Calculated properties

At the r2SCAN+SOC level, YMoN3 (Pmc2_1, #26) shows a mean electron mass of 0.95 electron masses.
According to GGA-PBEsol, cesium trifluoride (R-3m, #166) (remark: doubtful) has a mean electron mass of 1.78 electron masses.
At the GGA-PBEsol level, ScAlWO6 (P-31c, #163) (remark: doubtful) shows a mean electron mass of 1.10 electron masses.
At the GGA-PBEsol level, BaSrCa2O4 (Cmmm) (remark: doubtful) shows a mean electron mass of 0.55 electron masses.
At the rVV10 level, Ge3SeS5 (R3, #146) (remark: doubtful: the gap is so narrow that the bands may be inverted) shows a mean electron mass of 0.31 electron masses.
According to HSE06+D3(BJ), ScInTe3 (Cmc2_1, #36) has a mean electron mass of 0.42 electron masses.
According to r2SCAN+rVV10, SnGeBi2Te5 (R3m, #160) (remark: doubtful) has a mean electron mass of 0.45 electron masses.
According to r²SCAN, In3Al3GaSbAs6 (Cm, #8) has a mean electron mass of 0.07 electron masses.
At the r2SCAN+D4 level, Ga2Se2S (Cm, #8) shows a mean electron mass of 0.27 electron masses.
According to r²SCAN, Li2InGaS4 (I-4, #82) has a mean electron mass of 0.35 electron masses.
According to AK13, CdAlBiS (R3m, #160) has a mean electron mass of 0.14 electron masses.
At the DFT-LDA level, Zn2CdTe3 (Cmc21) shows a mean electron mass of 0.08 electron masses.
At the r²SCAN level, Be2PN3 (Cmc2_1, #36) shows a mean electron mass of 0.56 electron masses.
At the GGA-PBEsol level, barium orthogermanate (Fddd, #70) shows a mean electron mass of 0.39 electron masses.
According to GLLB-SC, ZrTeS4 (C2/m) (remark: doubtful) has a mean electron mass of 0.31 electron masses.
At the rVV10 level, AuBO2 (C2/c, #15) shows a mean electron mass of 0.73 electron masses.